Computed values

HSE06 hybrid DFT predicts that an O atom (bonded to 2 Si at 1.60 to 1.61 Å with an angle of 138°; 5.3 Å from the defect's centre; 4.5 Å into the amorphous SiO2 from the interface) at an O vacancy (charge 0; 2.0 Å into the amorphous SiO2 from the interface) in a stack of monoclinic HfO2(001) on amorphous SiO2 (remark: one small model of the interface) has an intrinsic-atomic-orbital (IAO) charge of O (ground state) of -0.93 e.
HSE06 hybrid DFT gives an O atom (bonded to 1 H at 0.96 Å, 1 Zn at 2.04 Å, 1 Hf at 2.16 Å and 1 In at 2.28 Å; bonded to the added H; 1.2 Å into the amorphous In3GaZn2O8 from the interface) at an O vacancy with added NH (charge +2; 0.4 Å into the amorphous In3GaZn2O8 from the interface) in a stack of amorphous HfO2 on amorphous In3GaZn2O8 (remark: one small model of the interface; includes a wider rearrangement of the stack; the passivant doesn't stay bonded at the defect; a lower structure may be missing) an intrinsic-atomic-orbital (IAO) charge of O (ground state) of -0.85 e.
HSE06 hybrid DFT predicts that an O atom (bonded to 2 Al at 1.76 Å and 1 In at 2.15 Å; 4.3 Å from the defect's centre; 1.3 Å into the amorphous Al2O3 from the interface) at an In dangling bond (backed by two P and one O) (charge 0; spin moment 1 μB; 0.4 Å into the InP from the interface) in a stack of Al2O3 film on the In-terminated InP(001) substrate (remark: one small model of the interface) has an intrinsic-atomic-orbital (IAO) charge of O (ground state) of -0.89 e.
HSE06 hybrid DFT gives an O atom (bonded to 2 Si at 1.63 to 1.67 Å with an angle of 134°; 2.9 Å from the defect's centre; 0.3 Å into the amorphous SiO2 from the interface) at a Si dangling bond (backed by two O and one Si) with added OH (charge 0; 1.6 Å into the amorphous SiO2 from the interface) in a stack of Si(110) with an overlayer of SiO2 (remark: one small model of the interface) an intrinsic-atomic-orbital (IAO) charge of O (ground state) of -0.91 e.
HSE06 hybrid DFT predicts that an O atom (bonded to 2 Si at 1.65 to 1.66 Å with an angle of 145°; 1.7 Å from the defect's centre; 0.1 Å into the Si from the Si/SiO2 interface at the channel's upper face) at a Si dangling bond (backed by two Si and one O) (charge 0; spin moment 1 μB; 0.6 Å into the Si from the Si/SiO2 interface at the channel's upper face) in a stack of Si(001)/SiO2/HfO2 stack (remark: one small model of the interface) has an intrinsic-atomic-orbital (IAO) charge of O (ground state) of -0.89 e.
HSE06 hybrid DFT predicts that an O atom (bonded to 2 Si at 1.64 Å with an angle of 123°; 2.7 Å from the defect's centre; 3.6 Å into the amorphous SiO2 from the interface) at a Si dangling bond (backed by three O) with added OH (charge 0; 4.5 Å into the amorphous SiO2 from the interface) in a stack of SiO2/Si0.75Ge0.25(110) system with the in-plane lattice parameter fixed to that of Si (remark: one small model of the interface) has an intrinsic-atomic-orbital (IAO) charge of O (ground state) of -0.91 e.
HSE06 hybrid DFT gives an O atom (bonded to 2 Si at 1.59 to 1.60 Å with an angle of 154°; 4.3 Å from the defect's centre; 1.4 Å into the amorphous SiO2 from the interface at the N face (000-1) of GaN) at an O vacancy (charge 0; 1.3 Å into the amorphous SiO2 from the interface at the N face (000-1) of GaN) in a stack of GaN/SiO2 heterostructure formed on the polar surfaces of GaN (remark: one small model of the interface) an intrinsic-atomic-orbital (IAO) charge of O (ground state) of -0.91 e.
HSE06 hybrid DFT predicts that an O atom (bonded to 1 Si at 1.62 Å and 1 Al at 1.69 Å with an angle of 133°; bonded to the added Al; 0.1 Å into the amorphous SiO2 from the Si0.75Ge0.25/SiO2 interface at the channel's lower face) at a Si dangling bond (backed by two Ge and one O) with Al in place of the Si (charge 0; 0.7 Å into the Si0.75Ge0.25 from the Si0.75Ge0.25/SiO2 interface at the channel's lower face) in a stack of HfO2/SiO2/strained-Si0.75Ge0.25(001) stack (Si in-plane lattice parameter) (remark: one small model of the interface; the alloy is an ordered stand-in) has an intrinsic-atomic-orbital (IAO) charge of O (ground state) of -0.92 e.